When BaIn2Te2Se2 (space group Pnma) is calculated with HSE06, the computed least direct gap is 0.49 eV and the computed band gap with spin-orbit coupling is 0.29 eV.
We ran HSE06 on lautite (CuAsS) (space group Pnma) and found that its computed least direct gap is 0.87 eV, its computed band gap with spin-orbit coupling is 0.57 eV, its density is 4.80 g/cm³ and its energy above competing phases is -33 meV/atom. In experiments on CuAsS (lautite, Pna21), the density is 4.9 g/cm³ (measured).
We ran HSE06 on scheelite-type BaWO4 and found that its computed least direct gap is 6.36 eV.
When ZnWO4 (space group P-43m) is calculated with HSE06, the computed least direct gap is 6.19 eV, the computed band gap with spin-orbit coupling is 5.99 eV, the density is 6.51 g/cm³ and the energy above competing phases is 94 meV/atom. Experimentally, ZnWO4 (P2/c) has a density of 7.87 g/cm³.
We ran HSE06+D3 on HfP2S6 (space group R3) and found that its computed least direct gap is 2.82 eV, its computed band gap with spin-orbit coupling is 2.75 eV, its density is 3.61 g/cm³ and its energy above competing phases is -9 meV/atom.
When K4ZnAs2 (space group R-3m) is calculated with HSE06+D3, the computed least direct gap is 1.60 eV, the computed band gap with spin-orbit coupling is 1.51 eV, the density is 2.58 g/cm³ and the energy above competing phases is 10 meV/atom.
When ZnAu2O4 (space group I4_1/amd) is calculated with HSE06, the computed least direct gap is 3.12 eV and the computed band gap with spin-orbit coupling is 2.52 eV.
When Lu2WO6 (space group P4_2/mnm) is calculated with r2SCANh, the computed least direct gap is 3.97 eV, the density is 9.02 g/cm³ and the energy above competing phases is 73 meV/atom.